When gaseous Ti(SiMe3)(OMe)3 (name: trimethoxo(trimethylsilyl)titanium) is calculated with ωB97M-V without VV10//ωB97X-D3(BJ), the total dipole moment is 1.01 D.

When C diffusion along the Σ19 (116)[1-10] symmetric tilt grain boundary in bcc Mo is calculated with DFT (PBEsol) (remark: the same calculation in r2SCAN missed its lab check), the energy of substitutional C above the most favourable C configuration there is 1.23 eV and the energy difference between interstitial C and the most stable state of C there is 0.00 eV.

We ran rev-vdW-DF2 on an ordered monolayer of the sulfonic acid C12H26O3S (R-SO3H → RSO3* + ½ H2, R = dodecyl) on bare Al(111) (4.84 molecules per nm², 1 per cell) (remark: not checked against measurements; a thicker slab binds a little more weakly) and found that its average reaction energy per adsorbate (uncoated surface and gas as reference, negative = favourable) is -2.92 eV and its reaction energy per unit area relative to the uncoated surface and gas-phase molecules (negative = favorable) is -14.1 eV/nm².

We ran transition-state theory on PBEsol on the Mo adatom on pseudomorphic 2 ML Ag/Pt(111) (remark: not checked against measurements; the added element's arrangement is assumed; only a scale, as the barrier is under 3 kT) and found that its hopping rate per path in the easiest direction at 25 °C is 6.1e+11 s⁻¹, its hopping rate per path in the easiest direction at 100 °C is 7.2e+11 s⁻¹, its hopping rate per path in the easiest direction at 250 °C is 8.6e+11 s⁻¹ and its hopping rate per path in the easiest direction at 400 °C is 9.6e+11 s⁻¹.

When the B_Si–Ge_Si pair in alpha-quartz O2Si (space group P3221) (total magnetic moment 1 μB for q = -2 and 0 μB for q = -3, metastable configuration at q = -3) is calculated with HSE06 hybrid DFT (remark: one charge is never the lowest (negative U); the pair isn't bound at some charges; an unsure charge correction), the (-3/-2) thermodynamic transition level above the valence band edge is 7.03 eV and the (-3/-2) thermodynamic transition level below the conduction band edge is 0.79 eV.

We ran HSE06 on r²SCAN+rVV10 geometries on a free-standing (101) film of 5 cation layers cut from polar orthorhombic (Pca21) HfO2 (polar axis c, bare) (remark: not checked against measurements; it may have no barrier to the lower form; only metastable; the k-mesh can miss a band edge) and found that its EA (bulk band edge, positive polar face) is 0.42 eV.

We ran r²SCAN on r²SCAN+rVV10 geometries on the adsorbed product of the step SiH2(NEt2)2 → SiH2(NEt2)* + NEt2* on bare TiN(100) (coverage 0.86 per nm²) (remark: the program warned about the relaxation's electronic state; the product may have lower forms) and found that its surface work function in the presence of the adsorbate is 2.35 eV.

When *SiFI3 → *SiI3 + *F on the Co/Si-terminated CoSi2(110) facet is calculated with harmonic transition-state theory on RPBE//rev-vdW-DF2 (remark: the path may rise further; only an estimate, as no saddle converged; further bonds break past the saddle), the log10(k_rev/s⁻¹) at 300 °C, per site at unit coverages is 4.7 and the log10 γ at 300 °C, γ = reaction probability per gas-surface collision is -7.3.

We ran DD-PBE0 on HSE06 geometries on the Ag_Zn–S_O pair in OZn (charge 0, spin 1/2, about C3v symmetry, nucleus: Ag with 3 O at 2.19 to 2.21 Å and 1 S at 2.32 Å, part of the defect and with the most spin) (remark: transition-metal guests' couplings missed their lab check; the orbital term is left out, and may be large) and found that its Fermi contact term a for ¹⁰⁷Ag is 86.6 MHz and its b(¹⁰⁷Ag) (A∥ = a + 2b) is -28.9 MHz.

We ran r2SCAN meta-GGA on Ge at the Cu/TaN coincidence phase boundary, (111) plane of Cu against the N-terminated (0001) plane of WC-type TaN (areal solute density 1/0.66 nm⁻², commensurate 4:3 surface cells, θ = 30°, ε(TaN) = -0.6%, -0.6%) (remark: this method missed its lab check; an idealized interface, with no sites tried inside the TaN; the fracture surfaces are metastable) and found that its Rice-Wang change in work of separation per solute atom, solute on the TaN fracture surface (negative if embrittling) is -1.15 eV and its change in ideal work of separation per unit area on solute segregation, solute remaining on the TaN surface is -0.28 J/m2.

When the reaction SiH3CH3(g) → SiH2CH3* + H* (dissociative adsorption) at two top atoms that face each other across a trough (bare Si and bare Si) on H-covered Si(110) surface, apart from the reacting sites (1.25 nm² slab cell) is calculated with rev-vdW-DF2//r²SCAN+rVV10 (remark: not checked against measurements), the adsorption energy before reaction (negative if bound) is -0.41 eV and the E_rxn (product vs. separated reactants) is -2.39 eV.

When a single magnesium adatom at a close-packed step of Ir(100) is calculated with r²SCAN+rVV10 (remark: this method missed its lab check on barriers), the terrace hopping barrier, upper terrace is 0.656 eV, the step-edge diffusion barrier (hopping along the step's foot) is 0.438 eV, the interlayer hopping barrier E_a, upper step edge → lower terrace is 1.037 eV and the Ehrlich–Schwoebel barrier for hopping (step-descent saddle energy minus terrace saddle energy) is 0.461 eV.

We ran ωB97X-D3(BJ) on the gas-phase abstraction MoH2Cp2 + F → MoHCp2 + HF and found that its ΔS‡ (298 K, 1 bar, doublet path, vs. separated reactants) is -115.1 J/(mol K) and its zero-point energy correction to the activation enthalpy from separated reactants (doublet pathway) is -0.1 kJ mol⁻¹.

We ran r2SCAN meta-GGA on Si on In's site in wurtzite InN (space group P63mc) (charge +1) and found that its Si–N distance to the 4 nearest N neighbors is 1.81 Å and its k_stretch(Si–N) for the 4 nearest N atoms is 8.9 eV/Å².

When the reaction Rh(acac)(cod)* → Rh(CH3C(O)CHC(CH2)O)(cod)* + H* on Rh(211) precovered with 5.6 CH3 per nm² (1.78 nm² cell, acac: acetylacetonate, cod: 1,5-cyclooctadiene) is calculated with r²SCAN+rVV10//rev-vdW-DF2 (remark: the same calculation in rev-vdW-DF2 missed its lab check on clean surfaces' barriers; the slab's lower magnetic state isn't used), the E_TS − E_IS, with the adsorbed reactant as initial state is 1.04 eV and the apparent activation energy relative to the gas-phase reactant is -0.58 eV.

When a Cr_Ti center in rutile O2Ti (charge -1, spin 3/2, about D2h symmetry) is calculated with PBEsol on HSE06 geometries, the N↑ − N↓ summed over all Cr atoms is 2.63 electrons, the N↑ − N↓ summed over all O atoms is 0.13 electrons and the N↑ − N↓ summed over all Ti atoms is 0.24 electrons.

When the band of the S-H stretch of SH bonded to Ge (one mode per cell) at the reacting site before the step S-H* + HfCl4 → S-HfCl3* + HCl on Ge(100)-(2×1), with one SH and one H on each dimer, and every SH on the same side of the row (1.3 nm² cell) is calculated with rev-vdW-DF2 (remark: not checked against measurements), the out-of-plane IR intensity per cell is 0.0 km/mol.

We ran HSE06 on r²SCAN geometries on an In atom (bonded to 5 O; 3.51 Å from the defect) at interstitial H (charge -1; as a hydroxyl; nearest metals Zn at 2.3 Å, Zn at 2.3 Å, Zn at 2.5 Å, Zn at 2.6 Å and Zn at 2.8 Å) in amorphous 2:1:3 indium-gallium-zinc oxide (remark: such values missed their lab check, which had only other elements; a learned potential made the glass; metals trap two of the electrons, and in HSE06 such forms are almost never as stable as charge +1; includes a lasting rearrangement of the glass) and found that its indium-115 quadrupolar coupling C_Q is 222 MHz.

When C on O's site in rutile SnO2 (space group P42/mnm) (net spin 0 μB at charge +6 and 1 μB at charge +5) is calculated with r2SCAN meta-GGA (remark: it has rearranged away from the named sites; the same atoms are lower as another defect; one charge is never the lowest (negative U); an unsure charge correction), the offset ΔQ of the potential energy curve minima for charge states +6 and +5 is 3.08 amu^½ Å and the maximum ionic displacement between the +6 and +5 charge states is 0.14 Å.

We ran ωB97X-D3(BJ) on the gas-phase formation of MoOClF3 and HCl from MoOCl2F2 and HF by protonolysis and found that its new Mo–F bond length in the first product is 1.84 Å, its BO_Mayer(Mo–F) of the new bond in product 1 is 0.91, its q_Hirshfeld(Mo) in product 1 is 1.05 e, its length of the newly formed H–Cl bond in the second product is 1.28 Å and its Mayer's bond order for the new hydrogen-chlorine bond in the second-listed product is 0.99.

When the reaction SiH2I2* → SiHI2* + H* on Si-terminated Mo3Si(110) precovered with 14.8 F per nm² (1.35 nm² cell) is calculated with RPBE//rev-vdW-DF2 (remark: not checked against measurements; the surface itself rearranges; the layer rearranges into a lower form than its reference; an adsorbed state may be short-lived; it may split as it lands; the layer rearranges into a higher form than its reference, and a lower one may exist; the layer has a lower arrangement that the search missed; may include a further rebuilding of the surface), the reaction energy relative to isolated adsorbed species, without coadsorbate interactions is 0.91 eV.

When Si on Y's site next to Si on Y's site in cubic Y2O3 (space group Ia-3) (charge +1, spin 1/2, on the Y site with 6 O at a mean 2.28 Å and the Y site with 6 O at a mean 2.28 Å, about C1 symmetry, nucleus: Y with 6 O at 2.25 to 2.81 Å, 3.82 Å from the atom with the most spin) is calculated with PBEsol on HSE06 geometries (remark: hardly checked against measurements for such a metal; this charge is never the stable one; the orbital term is left out, and may be large; the isotropic part lacks core polarization), the ⁸⁹Y Fermi contact coupling a_iso is -63.6 MHz and the ⁸⁹Y dipolar hyperfine coupling constant T (A∥ = A_iso + 2T) is -4.57 MHz.

We ran HSE06 ΔSCF on r²SCAN geometries on Al on Zn's site next to In on Zn's site in zinc-blende ZnSe (space group F-43m) (charge 0, atom: Se with 2 Zn at 2.42 Å, 1 Al at 2.45 Å and 1 In at 2.83 Å, 2.4 Å from the defect) (remark: such values missed their lab check, which had only other elements) and found that its Se 3d binding energy shift with respect to the pristine bulk is -0.52 eV.

We ran ωB97M-V/SMD//B3LYP-D4 on Ge–O scission of Ge(OH)F2–OSiH3 (cluster model of SiGe oxide) by H2O2 in aqueous solution, O–O bond conserved (3 added explicit waters, c(etchant) = 1 mol/L, along the associative path) (remark: this method missed its lab check) and found that its ΔE_elec(separated reactants → TS4, H transfer) is -42.8 kJ mol⁻¹, its ΔE(INT4, adduct) vs. separated reactants is -55.2 kJ mol⁻¹, its TS5 electronic energy for the Ge–O scission step referenced to the reactants at infinite separation is -35.2 kJ mol⁻¹ and its electronic energy of the product complex relative to the isolated reactants is -48.5 kJ mol⁻¹.

When the B_C–Ge_Si pair in 4H-CSi (4H polytype, charge 0, spin 1/2, on the hexagonal site of Si and the quasi-cubic site of C, about C1 symmetry, nucleus: Si with 3 C at 1.87 to 1.90 Å and 1 B at 1.98 Å, 1.98 Å from the atom with the most spin) is calculated with HSE06 hybrid DFT, the net spin within the atom's Voronoi cell is 0.089 electrons, the l = 0 projected spin population in the atom's PAW sphere is 0.004 electrons, the atomic p spin population ρ_p (PAW sphere) is 0.052 electrons and the atomic d spin population ρ_d (PAW sphere) is 0.014 electrons.

We ran r²SCAN with HSE06 band edges on interstitial Ar in α-AlF3 (space group R-3c) (in the growth that favours it most, with chemical potentials relative to the elements of 0 eV for Ar) (remark: a lower state may be missing; not checked against measurements) and found that its ΔE_f(q = +1) with the Fermi energy at the VBM is 2.17 eV, its ΔE_f(q = 0) with the Fermi energy at the VBM is 3.62 eV and its defect formation enthalpy with the Fermi energy at midgap is 3.62 eV.

We ran DFT-LDA on Mn substituting for Sc at the Σ3 (112)[1-10] symmetric tilt grain boundary in L12 Al3Sc (1.22 solute atoms per nm²) and found that its magnetic moment of the Mn solute is 1.89 μB.

When an O atom (of a hydroxyl; neighbours Zn at 2.00 Å (which has 4 O), Zn at 2.01 Å (4 O), Zn at 2.04 Å (4 O); H at 0.975 Å; 0.98 Å from the defect) at interstitial H (charge -1; as a hydroxyl; nearest metals Zn at 2.2 Å, Zn at 2.4 Å, Zn at 2.4 Å, Zn at 2.4 Å and Zn at 2.8 Å) in Ga-Zn-O in the amorphous phase (Ga:Zn at. ratio 1:5) is calculated with r2SCAN meta-GGA (remark: not checked against measurements; a learned potential made the glass; it may ionize in a larger cell; metals trap two of the electrons, and in HSE06 such forms are almost never as stable as charge +1; includes a lasting rearrangement of the glass; without the cell's charged background, about 0.2 eV higher per unit of positive charge; with the core hole its sign may differ), the O 1s XPS binding energy shift (initial-state approximation) referenced to the mean of all O sites in the defect-free film is 1.20 eV and the O 1s BE shift (initial state only, same atom, defective minus pristine) is 0.97 eV.

When the reaction CH3CH2I* → CH2CH2I* + H* on Ru(0001) precovered with 2.9 PF3 per nm² (1.02 nm² cell) is calculated with harmonic transition-state theory on optB88-vdW//rev-vdW-DF2 (remark: the same calculation in rev-vdW-DF2 missed its lab check on clean surfaces' barriers), the log₁₀ of the forward rate constant k_f (s⁻¹) at 200 °C is 2.5, the log₁₀ of the forward rate constant k_f (s⁻¹) at 300 °C is 4.2 and the log₁₀ of the forward rate constant k_f (s⁻¹) at 400 °C is 5.4.

When the aqueous cleavage of the Ge-O bond of Ge(OH)3-OGe(OH)3 (a cluster model of GeO2) by HF (6 further explicit waters, etchant at 1 mol/L, associative path) is calculated with r²SCAN-D4/SMD//B3LYP-D4 (remark: this method missed its lab check; the change with temperature is unreliable), the log10 of the Eyring rate constant per bond (s⁻¹) at 80 °C and 1 M etchant is 9.5.

When 4H-SiC (P63mc) with Mn on 1.56% of the Si sites (7.6×10²⁰ cm⁻³) (periodic array of neutral dopants, site beside 4 C (quasi-cubic), at the undoped r2SCAN lattice, site symmetry 3m, no spin-orbit coupling) is calculated with HSE06 on r²SCAN geometries (remark: not checked against measurements; another form is close in energy, and other methods may prefer it), the calculated mean energy of the third-lowest majority-spin Mn d level in the gap (above the valence band edge) is 2.05 eV, the calculated bottom of the third-lowest majority-spin Mn d level in the gap (above the valence band edge) is 2.02 eV, the calculated top of the third-lowest majority-spin Mn d level in the gap (above the valence band edge) is 2.06 eV, the filling of the third-lowest majority-spin Mn d level in the gap is 0.0 % and the share on Mn of the third-lowest majority-spin Mn d level in the gap is 48 %.

We ran LAK on r²SCAN geometries on an O atom (bonded to 4 Zn; 3.18 Å from the defect) at an O vacancy (charge 0; the missing O was bonded to 3 In and 1 Zn; nearest metals Zn at 1.8 Å, In at 1.8 Å, In at 2.5 Å, In at 2.7 Å and Zn at 3.8 Å) in In-Zn-O in the amorphous phase (In:Zn at. ratio 2:1) (remark: such values missed their lab check; a learned potential made the glass) and found that its electric quadrupole coupling constant C_Q of the O-17 nucleus is 1.13 MHz.